Computed values

formula, case, theory, remark, result
amorphous In-Ga-Zn oxide (In:Ga:Zn = 5:1:6), "In atom (bonded to 5 O; to 6 O without the defect; 2.69 Å from the defect) at an O vacancy holding two H (charge +2; as one H on metal and a hydroxyl; the missing O was bonded to 2 In and 1 Ga; nearest metals Ga at 1.8 Å, In at 2.3 Å, In at 2.4 Å, Zn at 3.4 Å and Zn at 3.7 Å)", HSE06 on r²SCAN geometries, "such values missed their lab check, which had only other elements; a learned potential made the glass", C_Q(¹¹⁵In) 130 MHz
amorphous In-Ga-Zn oxide (In:Ga:Zn = 3:2:1), "In atom (bonded to 5 O; 2.68 Å from the defect) at interstitial H (charge -1; as H on metal; nearest metals In at 1.9 Å, In at 2.2 Å, In at 2.7 Å, In at 2.8 Å and Ga at 2.9 Å)", DFT (r2SCAN), "such values missed their lab check, which had only other elements; a learned potential made the glass; usually not the lowest form at this charge", C_Q(¹¹⁵In) 270 MHz; asymmetry parameter η of the electric field gradient tensor 0.29
amorphous In-Zn oxide (In:Zn = 2:1), "In atom (bonded to 5 O; 3.83 Å from the defect) at interstitial H (charge -1; as H on metal; nearest metals In at 1.8 Å, In at 1.9 Å, In at 3.0 Å, In at 3.4 Å and Zn at 3.7 Å)", DFT (r2SCAN), "such values missed their lab check, which had only other elements; a learned potential made the glass; usually not the lowest form at this charge; includes a lasting rearrangement of the glass", C_Q(¹¹⁵In) -191 MHz; asymmetry parameter η of the electric field gradient tensor 0.52
amorphous In-Ga-O with In:Ga = 3:1, "In atom (neighbours O at 2.11, 2.14, 2.27, 2.28 and 2.37 Å; H at 1.84 Å; nearest metal Ga at 3.30 Å; 1.84 Å from the defect) at interstitial H (charge -1; as H on metal; nearest metals In at 1.8 Å, In at 2.1 Å, In at 2.8 Å, In at 2.9 Å and In at 3.5 Å)", DFT (r2SCAN), "such values missed their lab check, which had only other elements; a learned potential made the glass; usually not the lowest form at this charge; the sign means little, as η is near 1", C_Q(¹¹⁵In) 241 MHz; asymmetry parameter η of the electric field gradient tensor 0.89
amorphous InGaZnO4 (cooled at 3 K/ps), "In atom (bonded to 5 O at 2.05 to 2.36 Å), defect-free, quenched sample 6", r²SCAN with semicore states, "such values missed their lab check, which had only other elements; a learned potential made the glass", C_Q(¹¹⁵In) 212 MHz
"amorphous multicomponent oxide with In, Ga and Zn cations in a mole ratio of 10:1:1", "In atom (bonded to 6 O at 2.06 to 2.37 Å), melt-quench model no. 5, without defects", LAK on r²SCAN geometries, "such values missed their lab check, which had only other elements; a learned potential made the glass", C_Q(¹¹⁵In) 355 MHz
"amorphous multicomponent oxide with In, Ga and Zn cations in a mole ratio of 2:3:1", "In atom (bonded to 6 O at 2.07 to 2.36 Å) (the higher in coupling of 2 such), melt-quench model no. 6, without defects", LAK on r²SCAN geometries, "such values missed their lab check, which had only other elements; a learned potential made the glass; the sign means little, as η is near 1", C_Q(¹¹⁵In) -232 MHz
"amorphous multicomponent oxide with In, Ga and Zn cations in a mole ratio of 2:1:3", "In atom (bonded to 5 O; 2.60 Å from the defect) at two interstitial H from a split H2 (charge 0; as one H on metal and a hydroxyl; the metals nearest to either H are Zn at 1.7 Å, Zn at 1.8 Å, Zn at 2.2 Å, In at 2.6 Å and In at 2.8 Å)", DFT (r2SCAN), "such values missed their lab check, which had only other elements; a learned potential made the glass", C_Q(¹¹⁵In) -208 MHz; asymmetry parameter η of the electric field gradient tensor 0.85
amorphous In-Ga-O with In:Ga = 1:1, "In atom (bonded to 5 O; 2.80 Å from the defect) at interstitial H (charge +1; as a hydroxyl; nearest metals In at 2.7 Å, In at 2.7 Å, In at 2.8 Å, Ga at 3.0 Å and Ga at 3.4 Å)", LAK on r²SCAN geometries, "such values missed their lab check, which had only other elements; a learned potential made the glass", C_Q(¹¹⁵In) 292 MHz
amorphous In-Zn-O with In:Zn = 1:2, "In atom (with a share of the trapped electrons; neighbours O at 2.08, 2.08, 2.32 and 2.36 Å; nearest metal In at 2.91 Å; 3.43 Å from the defect) at interstitial H (charge -1; as a hydroxyl; nearest metals Zn at 2.5 Å, Zn at 2.6 Å, Zn at 2.7 Å, Zn at 2.8 Å and Zn at 2.9 Å)", DFT (r2SCAN), "such values missed their lab check, which had only other elements; a learned potential made the glass; it may ionize in a larger cell; metals trap two of the electrons, and in HSE06 such forms are almost never as stable as charge +1; includes a lasting rearrangement of the glass", C_Q(¹¹⁵In) -312 MHz; asymmetry parameter η of the electric field gradient tensor 0.82
amorphous In-Ga-O with In:Ga = 2:1, "In atom (with a share of the trapped electrons; neighbours O at 2.08, 2.11, 2.50 and 2.56 Å; nearest metal In at 2.97 Å; 1.64 Å from the defect) at an O vacancy (charge 0; the missing O was bonded to 4 In; nearest metals In at 1.6 Å, In at 2.2 Å, In at 2.2 Å, In at 2.6 Å and In at 3.6 Å)", LAK on r²SCAN geometries, "such values missed their lab check, which had only other elements; a learned potential made the glass", C_Q(¹¹⁵In) 395 MHz; asymmetry parameter η of the electric field gradient tensor 0.40
"amorphous multicomponent oxide with In, Ga and Zn cations in a mole ratio of 4:1:1", "In atom (bonded to 6 O; to 5 O without the defect; 2.53 Å from the defect) at interstitial H (charge -1; as a hydroxyl; nearest metals In at 2.5 Å, In at 2.7 Å, In at 2.8 Å, In at 3.2 Å and In at 3.3 Å)", DFT (r2SCAN), "such values missed their lab check, which had only other elements; a learned potential made the glass; metals trap two of the electrons, and in HSE06 such forms are almost never as stable as charge +1; includes a lasting rearrangement of the glass", C_Q(¹¹⁵In) -184 MHz; asymmetry parameter η of the electric field gradient tensor 0.79
amorphous In-Ga-O with In:Ga = 1:2, "In atom (bonded to 6 O at 2.05 to 2.49 Å), melt-quench model no. 6, without defects", LAK on r²SCAN geometries, "such values missed their lab check, which had only other elements; a learned potential made the glass", C_Q(¹¹⁵In) -152 MHz
amorphous In-Ga oxide (In:Ga = 1:5), "In atom (bonded to 6 O; 3.77 Å from the defect) at an O vacancy holding one H (charge +1; as H on metal; the missing O was bonded to 1 In and 2 Ga; nearest metals Ga at 1.9 Å, Ga at 2.1 Å, In at 2.2 Å, Ga at 3.6 Å and Ga at 3.6 Å)", LAK on r²SCAN geometries, "such values missed their lab check, which had only other elements; a learned potential made the glass", C_Q(¹¹⁵In) 334 MHz
"amorphous multicomponent oxide with In, Ga and Zn cations in a mole ratio of 3:1:1", "In atom (bonded to 6 O at 2.12 to 2.30 Å), melt-quench model no. 8, without defects", r²SCAN with semicore states, "such values missed their lab check, which had only other elements; a learned potential made the glass", C_Q(¹¹⁵In) 251 MHz
In2O3 (amorphous), "In atom (bonded to 6 O; 3.58 Å from the defect) at interstitial H (charge -1; as a hydroxyl; nearest metals In at 2.5 Å, In at 2.6 Å, In at 2.8 Å, In at 2.9 Å and In at 3.3 Å)", HSE06 on r²SCAN geometries, "such values missed their lab check, which had only other elements; a learned potential made the glass; it may ionize in a larger cell; metals trap two of the electrons, and in HSE06 such forms are almost never as stable as charge +1", C_Q(¹¹⁵In) 88 MHz
amorphous In-Ga-Zn oxide (In:Ga:Zn = 2:1:2), "In atom (bonded to 4 O; 3.82 Å from the defect) at an O vacancy (charge +2; the missing O was bonded to 1 In, 1 Ga and 1 Zn; nearest metals Zn at 2.7 Å, Zn at 2.7 Å, Ga at 2.8 Å, In at 3.1 Å and Ga at 3.6 Å)", DFT (r2SCAN), "such values missed their lab check, which had only other elements; a learned potential made the glass; includes a lasting rearrangement of the glass; the sign means little, as η is near 1", C_Q(¹¹⁵In) 171 MHz; asymmetry parameter η of the electric field gradient tensor 0.94
amorphous In-Zn-O with In:Zn = 5:1, "In atom (bonded to 5 O; 3.85 Å from the defect) at interstitial H (charge -1; as H on metal; nearest metals In at 1.7 Å, In at 1.8 Å, In at 2.7 Å, Zn at 3.4 Å and Zn at 3.6 Å)", DFT (r2SCAN), "such values missed their lab check, which had only other elements; a learned potential made the glass; usually not the lowest form at this charge", C_Q(¹¹⁵In) -181 MHz; asymmetry parameter η of the electric field gradient tensor 0.37
amorphous In-Zn oxide (In:Zn = 1:3), "In atom (with a share of the trapped electrons; neighbours O at 2.15, 2.15, 2.23 and 2.34 Å; nearest metal Zn at 2.70 Å; 2.08 Å from the defect) at an O vacancy (charge 0; the missing O was bonded to 2 In and 1 Zn; nearest metals Zn at 1.2 Å, In at 1.9 Å, In at 2.1 Å, Zn at 3.2 Å and Zn at 3.4 Å)", HSE06 on r²SCAN geometries, "such values missed their lab check, which had only other elements; a learned potential made the glass", C_Q(¹¹⁵In) -226 MHz; asymmetry parameter η of the electric field gradient tensor 0.29
amorphous In-Zn oxide (In:Zn = 1:1), "In atom (with a share of the trapped electrons; neighbours O at 2.08, 2.14, 2.31 and 2.39 Å; nearest metal Zn at 2.51 Å; 3.5 Å from the defect) at interstitial H (charge -1; as a hydroxyl; nearest metals Zn at 2.5 Å, In at 2.6 Å, In at 2.8 Å, Zn at 2.8 Å and In at 3.5 Å)", LAK on r²SCAN geometries, "such values missed their lab check, which had only other elements; a learned potential made the glass; it may ionize in a larger cell; metals trap two of the electrons, and in HSE06 such forms are almost never as stable as charge +1; includes a lasting rearrangement of the glass", C_Q(¹¹⁵In) -395 MHz; asymmetry parameter η of the electric field gradient tensor 0.24
amorphous In-Ga-Zn oxide (In:Ga:Zn = 4:2:3), "In atom (bonded to 5 O; to 6 O without the defect; 2.16 Å from the defect) at an O vacancy with one H 3.5 Å away (charge -1; as H on metal; the missing O was bonded to 3 In and 1 Zn; the metals nearest to the vacant site are In at 1.9 Å, In at 2.2 Å, In at 2.2 Å, In at 2.4 Å and Zn at 2.9 Å)", HSE06 on r²SCAN geometries, "such values missed their lab check, which had only other elements; a learned potential made the glass; it may ionize in a larger cell; metals trap two of the electrons, and in HSE06 such forms are almost never as stable as charge +1", C_Q(¹¹⁵In) -367 MHz